* CsBiN (space group C2/m), ε_biax = +1% in the (010) plane: HSE06 (remark: doubtful: it relaxed to a cell whose proportions differ from the given one's by over 8%) computed E_g 0.00 eV